compound	symmetry	functional	bulk modulus B [GPa]
CuNiSr2	P6_3/mmc	DFT (PBEsol)	26